Q: What does r2SCAN+rVV10 give for the (100) surface of LaNi2B2C (space group I4/mmm) (7.6 Å film)?
A: The calculated band gap is 0.00 eV.